Computed values

crystal	case	functional	remark	result
Ir(111) (clean surface)	O atom (bonded to H and O) of intact adsorbed H2O2, coverage 0.98 per nm²	r2SCAN+rVV10	at best metastable, as a reacted form is lower	O-H bond distance 0.99 Å; r(O-O) 1.46 Å; Δz above the uppermost heavy atom of the adsorbate-free surface 3.0 Å
bare W(110) slab	trimethylaluminium adsorbed on a full inhibitor layer of acetic acid (bound by AcOH → C2H3O2* + ½ H2; 7.4 per nm²), less one molecule per cell,, 1.48 nm² cell, gas at 10 Pa	transition-state theory on r2SCAN+rVV10	not checked against measurements; a better pose may have been missed; the inhibitors move aside, over an unknown barrier; with estimated vibrations	common logarithm of the fraction of sites occupied by the intact molecule at equilibrium at 250 °C, disregarding reactions -10.5
GaAs (F-43m) at a substitutional C doping level of 6.9×10²⁰ cm⁻³ (As-site dopant fraction x = 3.12%)	periodic array of neutral dopants, at the undoped r2SCAN lattice, no spin-orbit coupling	LAK on r2SCAN geometries	not checked against measurements	L-valley offset from the conduction band edge in the undoped material 0.269 eV; shift of the L-point conduction band valley relative to E_C after doping 0.195 eV
one chromium atom on free-standing monolayer 1H-MoS2 with oxygen in place of one sulfur of the upper face	at the transition state for passing through	r2SCAN+rVV10	the path crosses beside the opening	E_def of the sheet 6.01 eV